According to DFT (r2SCAN), Sc2Hf2Zr5 in C2/m, no. 12 has a hyperbolic bandwidth of 0.00 eV and a mean imaginary part of the interband dielectric function from 800 to 2500 nm of 42.